Crystal; Case; Functional; Remark; Energy of the final state relative to the neutral dangling bond alone, H2 in the gas and an electron at the conduction edge of Si [eV]
threefold-coordinated Si atom with one dangling bond and three Si neighbours, near the interface between Al2O3 and Si(001); 0.9 Å into the Si from interface 1, the upper (001) face of Si against Al2O3, total charge -1, reaction: Si-H + H in a bond of the channel → bare Si + H2; HISS; "one path at one site in one model; the atom ends bonded to another, not bare; the bonds that change differ from those named; the products have a lower arrangement; the same calculation in HSE06 missed its lab check"; 0.07